DFT results

indium zinc oxide (amorphous, 2 In per 1 Zn), Zn atom (bonded to 4 O; to 5 O without the defect; 2.64 Å from the defect) at an O vacancy (charge 0; the missing O was bonded to 3 In and 1 Zn; nearest metals In at 1.2 Å, In at 2.2 Å, In at 2.4 Å, Zn at 2.6 Å and In at 3.6 Å)
functional: HSE06 on r2SCAN geometries
remark: such values missed their lab check; a learned potential made the glass; it may ionize in a larger cell
⁶⁷Zn quadrupole coupling constant (C_Q): 28.3 MHz

a-InGaZnO4 (cooling rate 3 K/ps), O atom (bonded to 2 In, 1 Ga and 1 Zn at 1.92 to 2.18 Å), quenched, defect-free, sample ID 6
functional: r2SCAN with semicore states
remark: such values missed their lab check; a learned potential made the glass
¹⁷O quadrupolar coupling constant C_Q: 1.78 MHz

gaseous Rh(chd)Br, chd: 1,3-cyclohexadiene
functional: ωB97X-D3(BJ)
μ_tot: 5.89 D

silylated SiO2 (α-cristobalite, (101) face) with 2.4 –OSi(CH₃)₃ and 2.4 residual OH per nm², C atom (in a molecule with no bond to the surface; bonded to H and 2 C; one of 5 alike) of intact adsorbed aniline, θ = 0.61 nm⁻²
functional: HSE06 ΔSCF on r2SCAN+rVV10 geometries
remark: not checked against measurements; one of several forms of this termination
C 1s binding energy shift referenced to the C bonded to H and 2 C in gas-phase C6H5NH2, average of 5 such atoms: -0.81 eV

TaN (space group Fm-3m), free-standing 1.14 nm thick (111) film, 9 atomic layers, both faces Ta-terminated, 300 K, current along [10-1]
functional: DFT (r2SCAN)
remark: not checked against measurements
ballistic conductance per unit width G/W: 14.4 G₀/nm
ballistic conductance per unit area: 0.976 ×10¹⁵ S/m²
area-normalized ballistic conductance relative to bulk: 0.593
(σ/τ)/(σ/τ)_bulk at equal constant τ: 0.356

hydroxylated m-HfO2(-111) with 2.3 terminal and 2.3 bridging OH per nm², reaction O-H* + SiH3Me → O-SiH2Me* + H2 (first ligand exchange), 1.31 nm² supercell
functional: rev-vdW-DF2//r2SCAN+rVV10
remark: not checked against measurements
adsorption energy E_ads of the reactant (negative = exothermic): -0.53 eV
reaction energy with reactants and products at infinite separation: -0.97 eV
E(separated products) − E(separated reactants) at the best site found: -1.14 eV
reaction energy from isolated reactants to adsorbed products (before desorption): -1.14 eV
gaseous product desorption energy: 0.17 eV

neutral aqueous hydrolysis of Ti(OH)2F–OTi(OH)3 (a cluster mimicking TiO2) at the Ti–O bond, +3 explicit H2O, pure H2O, hydrolysis
functional: ωB97M-V/C-PCM//B3LYP-D4
remark: this method missed its lab check; includes the metal's uptake of water; the metal may hold too few waters; forms with a further bridge, which can be much lower, were left out
ΔG of the reactant complex vs. separated reactants (25 °C): -31.0 kJ mol⁻¹
activation free energy ΔG‡ for breaking the Ti-O bond at 25 °C (referenced to infinitely separated reactants): 28.9 kJ mol⁻¹
free energy of the product complex with respect to the isolated reactants at 25 °C: 4.9 kJ mol⁻¹

Rh(C2H4)2(acac) adsorbed on Rh(211) precovered with 1.7 acac per nm², 1.78 nm² cell, acac: acetylacetonate
functional: RPBE//rev-vdW-DF2
remark: the same calculation in rev-vdW-DF2 missed its lab check on clean surfaces; it binds differently on the clean surface
ΔE_ads relative to the clean surface (positive = weaker adsorption): 1.87 eV

β-SiC, B replacing Si (BSi), total magnetization (μB): 1 for q = 0, 0 for q = -1
functional: HISS
remark: this method missed its lab check
(0/1−) level relative to the valence band maximum: 0.78 eV
(0/1−) level's depth below the conduction band minimum: 1.97 eV
measured: SiC (3C, F-43m): defect level above the valence band = 735 meV (for B, acceptor, cubic site, photoluminescence)

cyclo-CH2CH2CH2CH2CH2CH adsorbed on Ir(100)
functional: rev-vdW-DF2
shortest C–Ir bond length between adsorbate and surface: 2.15 angstrom
longest carbon-carbon bond length in the adsorbate: 1.53 angstrom

Ge-H bond cleavage of cluster Ge(SiH3)3-H (SiGe model) by acid hydrolysis, H3O⁺(aq), microsolvated by 3 additional H2O, c(etchant) = 1 mol/L, direct path without an adduct
functional: ωB97M-V/SMD//B3LYP-D4
remark: this method missed its lab check
ΔG of the reactant complex vs. separated reactants (25 °C): 34.8 kJ mol⁻¹
Gibbs energy of the activated complex minus that of the isolated reactants at 25 °C (Ge–O formation and Ge–H rupture with transfer of hydrogen): 151.1 kJ mol⁻¹
free energy of the product complex with respect to the isolated reactants at 25 °C: 43.8 kJ mol⁻¹

V_Si with 2 H atoms added, near the interface of Si3N4 on Si(001), z = 1.2 Å into Si, with z = 0 at interface 1
functional: DFT (r2SCAN)
remark: one site in one model; the defect moves or rebonds away from this site; includes a wider rearrangement of the stack; not checked against measurements
binding energy against dissociation into 2 free H atoms (positive = bound), with charge +1 conserved: 6.82 eV